ErBiO$_3$(101) (Ibca)
functional: r2SCAN+rVV10
surface energy σ: 0.9 J m⁻²

CrB-type HfAl(111)
functional: PBEsol
surface energy σ: 1.9 J m⁻²

BaS$_2$(111) (C2/c)
functional: r2SCAN+rVV10
surface energy σ: 0.5 J m⁻²

Ba$_{11}$Sr$_4$PdO$_{16}$(112) (I4/mmm)
functional: PBEsol
remark: perhaps lowered by a distortion
surface energy σ: 0.6 J m⁻²

Ga$_3$Re(NO$_2$)$_4$(NO$_3$)$_{16}$(100) (P1)
functional: r2SCAN+rVV10
surface energy σ: 0.2 J m⁻²

Mg$_8$PdPt$_2$(123) (Immm)
functional: r²SCAN
surface energy σ: 1.0 J m⁻²

Mn$_6$Fe$_7$(20$\bar{2}$5) (R3m)
functional: r²SCAN
surface energy σ: 2.2 J m⁻²

PaZrCo(131) (Fddd), spin polarisation off
functional: r²SCAN
surface energy σ: 1.8 J m⁻²

AgAl3As2Te2 (P-4m2), (001) surface
functional: r²SCAN
surface energy σ: 0.3 J m⁻²

La3Cu2Si3 (Cmcm), (010) surface
functional: r²SCAN
surface energy σ: 0.8 J m⁻²

Cu$_3$VTe$_3$Se(10$\bar{1}$1) (R3m)
functional: r²SCAN
remark: may be polar
surface energy σ: 0.5 J m⁻²

pyrite PtN$_2$(302)
functional: r2SCAN+rVV10
remark: perhaps lowered by a distortion
surface energy σ: 2.9 J m⁻²

NaAsS$_2$(10$\bar{1}$1) (R$\bar{3}$)
functional: r²SCAN
surface energy σ: 0.1 J m⁻²

KBiO2 (C2/c), (010) surface
functional: r²SCAN
surface energy σ: 0.2 J m⁻²

Zr7Pt10 (Cmce), (201) surface
functional: r²SCAN
surface energy σ: 2.0 J m⁻²

NbSi(211) (Pnma)
functional: r2SCAN+rVV10
surface energy σ: 1.9 J m⁻²

CdZn$_2$S$_3$(33$\bar{1}$) (Cc)
functional: r²SCAN
surface energy σ: 0.5 J m⁻²

Ba$_4$HgSn$_{11}$O$_{16}$(100) (Pm)
functional: r²SCAN
remark: may be polar
surface energy σ: 0.5 J m⁻²

NbNiB(131) (Cmcm), spin polarisation off
functional: r²SCAN
surface energy σ: 2.9 J m⁻²

ScZrAu$_4$(112) (P4/mmm)
functional: r²SCAN
surface energy σ: 1.6 J m⁻²

Sr2CaUO6 (P21/c), (001) surface
functional: r²SCAN
surface energy σ: 1.0 J m⁻²

TlYTe$_4$(001) (P4/nbm)
functional: r²SCAN
surface energy σ: 0.2 J m⁻²

Mg$_8$Hg$_3$CdS$_{12}$($\bar{1}$32) (P1)
functional: r²SCAN
surface energy σ: 0.6 J m⁻²

PbTi(BO$_3$)$_2$(0001) (R$\bar{3}$)
functional: r²SCAN
remark: may be polar
surface energy σ: 1.6 J m⁻²

LiTeBr4 (Cccm), (001) surface
functional: r2SCAN+rVV10
surface energy σ: 0.1 J m⁻²

MgHg$_2$Cd$_2$Se$_5$(001) (I$\bar{4}$m2)
functional: r2SCAN+rVV10
remark: may be polar
surface energy σ: 1.3 J m⁻²

Hf$_2$Mn$_3$Ni(0001) (R$\bar{3}$m)
functional: r²SCAN
surface energy σ: 2.7 J m⁻²

Bi$_3$TiNbO$_9$(110) (P2$_1$)
functional: r²SCAN
surface energy σ: 0.8 J m⁻²

Gd$_2$B$_4$O$_9$(100) (P$\bar{1}$)
functional: r²SCAN
surface energy σ: 0.9 J m⁻²

MgAg$_6$Al$_3$(113) (P2$_1$/m)
functional: r²SCAN
surface energy σ: 0.8 J m⁻²

KCuHfS$_3$(011) (Cmcm)
functional: r²SCAN
surface energy σ: 0.5 J m⁻²

Ca2Pt7GaP3 (I-4m2), (103) surface
functional: r²SCAN
surface energy σ: 1.2 J m⁻²